Task: estimate the r2SCAN with HSE06 band edges result for N on S's site in Mg3SeS2 (Immm) (remark: further charges may be stable).
Answer: no. of unpaired e⁻ (charge 0) 1 and no. of unpaired e⁻ (charge -1) 0.00

Task: estimate the r2SCAN+rVV10 result for the (001) surface of monoclinic Gd3MnI3 (P21/m, no. 11) (top layer I, then I and Gd).
Answer: electron work function 3.3 eV

Q: What does HSE06 hybrid DFT give for an antimony-on-aluminum antisite defect in rhombohedral BaAl2Sb2O7 (R32, no. 155) (remark: further charges may be stable)?
A: The (+2/+1) double donor level above the valence band is 1.27 eV, the (+2/+1) double donor level below the conduction band is 3.17 eV, the (+1/0) donor level above the valence band is 1.57 eV and the (+1/0) donor level below the conduction band is 2.88 eV.

Task: estimate the r2SCAN with HSE06 band edges result for substitutional tin on the germanium site in triclinic Ge5Si11 (P1, no. 1) (1a site (0.49, 0.43, 0.69), most favorable growth conditions for the defect).
Answer: formation energy at the VBM for charge state 0 0.44 eV

Q: What does HSE06 hybrid DFT give for S vacancy in CdGaPS (R3m)?
A: The (+2/0) transition level above the valence band is 0.62 eV and the (+2/0) transition level below the conduction band is 1.51 eV.

Task: estimate the r2SCAN with HSE06 band edges result for O vacancy in Sc11Nb3O24 (P1) (site 1a at 0.31 0.76 0.12, in the growth that favours it most) (remark: further charges may be stable).
Answer: formation energy ΔEf with the Fermi level at the center of the bandgap -0.92 eV

Q: What does r2SCAN+rVV10 with HSE06 band edges give for substitutional arsenic on the selenium site in layered monoclinic germanium diselenide (at (0.43, 0.17, 0.4) on a 4e lattice site)?
A: The (+1/0) donor level above the valence band is 0.80 eV, the (+1/0) donor level below the conduction band is 1.64 eV, the (0/-1) acceptor level above the valence band is 1.32 eV and the (0/-1) acceptor level below the conduction band is 1.12 eV.

Q: What does r2SCAN meta-GGA give for electron self-trapping in monoclinic Sr5Ge2N6 (C2/c, no. 15) (remark: no self-trapped carrier was found)?
A: The polaron binding energy is 0.00 eV.